Calculated properties

ZrPTe (No. 71) | DFT (r2SCAN) | elastic modulus c11: 157 GPa | elastic modulus c12: 29.0 GPa | elastic modulus c13: 60.1 GPa | elastic modulus c22: 110 GPa | elastic modulus c23: 50.2 GPa | elastic modulus c33: 138 GPa
Sc3Pt7Si4 (C2/m) | DFT (r2SCAN) | elastic modulus c44: 76.1 GPa | elastic modulus c55: 77.4 GPa | elastic modulus c66: 84.8 GPa | elastic modulus c15: -3.8 GPa | elastic modulus c25: 6.4 GPa | elastic modulus c35: 20.0 GPa
Y4AuGa3 intermetallic (No. 25) | DFT (r2SCAN) | elastic modulus c11: 101 GPa | elastic modulus c12: 69.6 GPa | elastic modulus c13: 45.8 GPa | elastic modulus c22: 123 GPa | elastic modulus c23: 44.6 GPa | elastic modulus c33: 139 GPa
indium titanium telluride InTi4Te8 (No. 166) | r2SCAN+rVV10 | elastic modulus c11: 74.2 GPa | elastic modulus c12: 14.5 GPa | elastic modulus c13: 11.7 GPa | elastic modulus c33: 27.3 GPa | elastic modulus c44: 17.0 GPa | elastic modulus c14: -6.5 GPa
CaRuZn3 intermetallic (No. 63) | DFT (r2SCAN) (remark: elastically unstable) | elastic modulus c44: -17.7 GPa | elastic modulus c55: 28.7 GPa | elastic modulus c66: 53.2 GPa
Mg4In2Sn3 (P-1) | DFT (r2SCAN) | elastic modulus c11: 63.3 GPa | elastic modulus c12: 37.3 GPa | elastic modulus c13: 42.8 GPa | elastic modulus c22: 69.7 GPa | elastic modulus c23: 39.8 GPa | elastic modulus c33: 59.7 GPa
Ru3PtAl4 (R-3m) | DFT (r2SCAN) | elastic modulus c11: 398 GPa | elastic modulus c12: 136 GPa | elastic modulus c13: 134 GPa | elastic modulus c33: 394 GPa | elastic modulus c44: 134 GPa | elastic modulus c14: 4.5 GPa
scandium aluminum vanadium oxide ScAlV2O6 (No. 1) | r2SCAN+U | elastic modulus c45: -11.8 GPa | elastic modulus c46: -6.8 GPa | elastic modulus c56: 7.6 GPa
scandium aluminum germanide ScAlGe2 (No. 139) | DFT (r2SCAN) | elastic modulus c11: 153 GPa | elastic modulus c12: 55.7 GPa | elastic modulus c13: 61.0 GPa | elastic modulus c33: 90.3 GPa | elastic modulus c44: 52.6 GPa | elastic modulus c66: 68.4 GPa
Au3SiP7 (P21/m) | DFT (r2SCAN) | elastic modulus c11: 194 GPa | elastic modulus c12: 74.4 GPa | elastic modulus c13: 45.8 GPa | elastic modulus c22: 180 GPa | elastic modulus c23: 40.8 GPa | elastic modulus c33: 214 GPa
lanthanum yttrium telluride La4YTe5 (No. 139) | r2SCAN+rVV10 | elastic modulus c11: 91.9 GPa | elastic modulus c12: 72.6 GPa | elastic modulus c13: 20.6 GPa | elastic modulus c33: 148 GPa | elastic modulus c44: 9.7 GPa | elastic modulus c66: 71.3 GPa
PtCr2O8 (C2/m) | r2SCAN+rVV10 | elastic modulus c44: 33.4 GPa | elastic modulus c55: 26.6 GPa | elastic modulus c66: 30.0 GPa | elastic modulus c15: 8.8 GPa | elastic modulus c25: -10.2 GPa | elastic modulus c35: 4.2 GPa
Zn2GaCr3Se8 (R-3m) | DFT (r2SCAN) | elastic modulus c11: 131 GPa | elastic modulus c12: 51.0 GPa | elastic modulus c13: 44.8 GPa | elastic modulus c33: 142 GPa | elastic modulus c44: 32.9 GPa | elastic modulus c14: 9.5 GPa
rhombohedral antimony telluride | r2SCAN+rVV10 | elastic modulus c11: 77.3 GPa | elastic modulus c12: 19.4 GPa | elastic modulus c13: 18.7 GPa | elastic modulus c33: 33.2 GPa | elastic modulus c44: 20.8 GPa | elastic modulus c14: -10.8 GPa
NbRuRhIr intermetallic (No. 47) | DFT (r2SCAN) | elastic modulus c11: 445 GPa | elastic modulus c12: 235 GPa | elastic modulus c13: 226 GPa | elastic modulus c22: 460 GPa | elastic modulus c23: 202 GPa | elastic modulus c33: 478 GPa
Ca3Ga3Al2 (Cmcm) | DFT (r2SCAN) | elastic modulus c44: 40.4 GPa | elastic modulus c55: 44.4 GPa | elastic modulus c66: 43.3 GPa
Hf2GaSi (P21/m) | DFT (r2SCAN) | elastic modulus c46: 31.1 GPa
Ba6RhIn2 (P21/c) | DFT (r2SCAN) | elastic modulus c46: 0.4 GPa
Sr3GeSe4 (No. 31) | r2SCAN+rVV10 | elastic modulus c44: 15.3 GPa | elastic modulus c55: 11.4 GPa | elastic modulus c66: 13.7 GPa
La4Br5Cl (No. 12) | r2SCAN+rVV10 | elastic modulus c44: 31.0 GPa | elastic modulus c55: 10.4 GPa | elastic modulus c66: 10.9 GPa | elastic modulus c15: 10.5 GPa | elastic modulus c25: -10.3 GPa | elastic modulus c35: -6.9 GPa
iron chromium selenide FeCrSe4 (No. 12) | r2SCAN+rVV10 | elastic modulus c44: 23.2 GPa | elastic modulus c55: 13.8 GPa | elastic modulus c66: 13.4 GPa | elastic modulus c15: 0.4 GPa | elastic modulus c25: -8.9 GPa | elastic modulus c35: 6.8 GPa
potassium uranium vanadium oxide KUVO6 (No. 14) | DFT (r2SCAN) | elastic modulus c11: 42.2 GPa | elastic modulus c12: 29.3 GPa | elastic modulus c13: 24.0 GPa | elastic modulus c22: 99.8 GPa | elastic modulus c23: 45.5 GPa | elastic modulus c33: 101 GPa
SrAl2As2 (P2/m) | DFT (r2SCAN) | elastic modulus c46: 5.5 GPa
chromium tin oxide CrSnO4 (No. 12) | r2SCAN+U | elastic modulus c46: 5.1 GPa
Y2ScIn3 intermetallic (No. 123) | DFT (r2SCAN) | elastic modulus c11: 73.2 GPa | elastic modulus c12: 59.6 GPa | elastic modulus c13: 57.4 GPa | elastic modulus c33: 80.2 GPa | elastic modulus c44: 52.4 GPa | elastic modulus c66: 50.6 GPa
PdAg2Zn3 intermetallic (No. 123) | DFT (r2SCAN) | elastic modulus c11: 135 GPa | elastic modulus c12: 111 GPa | elastic modulus c13: 114 GPa | elastic modulus c33: 121 GPa | elastic modulus c44: 67.0 GPa | elastic modulus c66: 61.1 GPa
Sc3Ni2In4 intermetallic (No. 174) | DFT (r2SCAN) | elastic modulus c11: 164 GPa | elastic modulus c12: 53.8 GPa | elastic modulus c13: 67.1 GPa | elastic modulus c33: 126 GPa | elastic modulus c44: 74.9 GPa
MgSn(SO4)2 (No. 12) | DFT (r2SCAN) | elastic modulus c46: -7.6 GPa
CaNiAl5 intermetallic (No. 123) | DFT (r2SCAN) | elastic modulus c11: 185 GPa | elastic modulus c12: 33.2 GPa | elastic modulus c13: 35.0 GPa | elastic modulus c33: 180 GPa | elastic modulus c44: 62.6 GPa | elastic modulus c66: 61.1 GPa
scandium rhodium nitride Sc3RhN (No. 63) | DFT (r2SCAN) (remark: elastically unstable) | elastic modulus c11: 219 GPa | elastic modulus c12: 79.2 GPa | elastic modulus c13: 79.2 GPa | elastic modulus c22: 221 GPa | elastic modulus c23: 94.2 GPa | elastic modulus c33: 222 GPa
rock-salt strontium polonide | r2SCAN+rVV10 | elastic modulus c11: 79.6 GPa | elastic modulus c12: 9.3 GPa | elastic modulus c44: 14.2 GPa
CaMg3Pd (Cmmm) | DFT (r2SCAN) | elastic modulus c11: 75.7 GPa | elastic modulus c12: 23.1 GPa | elastic modulus c13: 41.2 GPa | elastic modulus c22: 64.0 GPa | elastic modulus c23: 33.4 GPa | elastic modulus c33: 69.8 GPa